Computed values

CoRh4Al5 (space group P4/m, tetragonal) | MACE-MPA-0 (machine-learned potential) | B_0: 201 GPa
Ca4GaSb (space group P4/mmm, tetragonal) | PET-MAD-S 1.6 (machine-learned potential) | B_0: 32 GPa
CdAl4As4S (space group R3m, rhombohedral) | DFT (PBEsol) | B_0: 70 GPa
Cs2Ag2HfS4 (space group C222, orthorhombic) | MACE-MPA-0 (machine-learned potential) | B_0: 24 GPa